DFT results

tetragonal TaNbPt4Al6 (space group #139) was studied in HSE, where its enthalpy of formation equals -0.87 eV per atom.
Within GGA-PBEsol, Sc2TiRuAl2 (space group I4mm) is found to have an enthalpy of formation of -0.51 eV per atom.
tetragonal Rb2CaCl2I2 (space group #139) (+2% biaxial strain in the (001) plane) was studied in DFT-LDA, where its strain energy equals 4.694 meV atom⁻¹ and its mean biaxial stress (tension positive) equals 1.083 GPa.
Within WC, Rh3PtGa2 (space group P2/m) (remark: doubtful: it includes the strain energy of another functional's geometry) is found to have an enthalpy of formation of -0.48 eV per atom.
PbBr3 (space group C2/m) was studied in rev-vdW-DF2 (remark: without LO-TO splitting), where its maximum zone-center phonon frequency (no LO-TO splitting) equals 212 cm⁻¹.
Within PET-OMat-S (machine-learned potential), rhombohedral SrCrF6 (space group #148) (remark: doubtful: it relaxed to a cell whose proportions differ from the given one's by over 8%) is found to have a compression modulus of 17 GPa.
Within SCAN, tetragonal ZrTiSi (space group #139) (remark: doubtful: it includes the strain energy of another functional's geometry) is found to have a ΔE relative to P-62m of 36.91 meV atom⁻¹.
triclinic Co4As2P2SeS3 (space group #1) was studied in PET-OMat-S (machine-learned potential), where its compression modulus equals 137 GPa.